Calculated properties

r2SCAN+rVV10 predicts that P2O5(100) on top of SrTiO3(110) has a work of separation W_sep of 1.12 J/m^2, a shortest film–substrate distance of 1.50 Å and an interface dipole Δ of 1.66 eV.